DFT results

According to DFT-HSE06, a vacancy–gallium defect pair (Vac(O)–Ga(Al)) in α-Al2O3 (R-3c) (M_tot = 0 μ_B at q = +2, M_tot = 1 μ_B at q = +1, metastable state at q = +2) (remark: one charge is never the lowest (negative U); such values missed their lab check) has a relaxation energy (charge +2, from the geometry of charge +1) of 1.58 eV, a Huang Rhys factor (charge +2, from the geometry of charge +1) of 36, an effective phonon energy (charge +2, along the +2/+1 configuration coordinate) of 36 meV, a relaxation energy (charge +1, from the geometry of charge +2) of 1.58 eV, a Huang Rhys factor (charge +1, from the geometry of charge +2) of 37 and an effective phonon energy (charge +1, along the +2/+1 configuration coordinate) of 36 meV.

According to HISS, a nitrogen–gold defect pair (N(Si)–Au(Si)) in Si-I (M_tot = 1 μ_B at q = +1, M_tot = 2 μ_B at q = 0) (remark: the spin is unsure; such values missed their lab check) has a relaxation energy (charge +1, from the geometry of charge 0) of 0.14 eV, a Huang Rhys factor (charge +1, from the geometry of charge 0) of 7.1, an effective phonon energy (charge +1, along the +1/0 configuration coordinate) of 19 meV, a relaxation energy (charge 0, from the geometry of charge +1) of 0.14 eV, a Huang Rhys factor (charge 0, from the geometry of charge +1) of 7.1 and an effective phonon energy (charge 0, along the +1/0 configuration coordinate) of 19 meV.

At the DD-r2SCAN level, a vacancy of Si next to interstitial F in 4H-SiC (P63mc) (on the quasi-cubic site of Si, net spin 1 μB at charge -2 and 0 μB at charge -3) (remark: such values missed their lab check) shows a relaxation energy (charge -2, from the geometry of charge -3) of 0.44 eV, a Huang Rhys factor (charge -2, from the geometry of charge -3) of 8.4, an effective phonon energy (charge -2, along the -2/-3 configuration coordinate) of 46 meV, a relaxation energy (charge -3, from the geometry of charge -2) of 0.47 eV, a Huang Rhys factor (charge -3, from the geometry of charge -2) of 8.9 and an effective phonon energy (charge -3, along the -2/-3 configuration coordinate) of 47 meV.

At the DFT-r2SCAN level, a silicon–niobium defect pair (Si(Hf)–Nb(Hf)) in m-HfO2 (M_tot = 1 μ_B at q = 0, M_tot = 2 μ_B at q = -1, metastable state at q = 0) (remark: such values missed their lab check) shows a relaxation energy (charge 0, from the geometry of charge -1) of 0.82 eV, a Huang Rhys factor (charge 0, from the geometry of charge -1) of 15, an effective phonon energy (charge 0, along the 0/-1 configuration coordinate) of 47 meV, a relaxation energy (charge -1, from the geometry of charge 0) of 0.78 eV, a Huang Rhys factor (charge -1, from the geometry of charge 0) of 15 and an effective phonon energy (charge -1, along the 0/-1 configuration coordinate) of 45 meV.